Crystal; Case; Functional; Remark; Core-level C 1s binding-energy shift (relative to C bonded to 2 H, N and C in gaseous Al(NEt2)3) [eV]; Initial-state part of the C 1s shift (relative to C bonded to 2 H, N and C in gaseous Al(NEt2)3) [eV]; Final-state (screening) part of the C 1s shift (relative to C bonded to 2 H, N and C in gaseous Al(NEt2)3) [eV]
α-cristobalite SiO₂(101) surface with 4.9 single silanol groups per nm²; "C atom (bonded to 2 H, N and C; one of 6 alike) of intact adsorbed Al(NEt2)3, surface coverage 0.61 nm⁻²"; r2SCAN ΔSCF on r2SCAN+rVV10 geometries; "not checked against measurements; at best metastable, as a reacted form is lower"; -0.06; 0.48; -0.54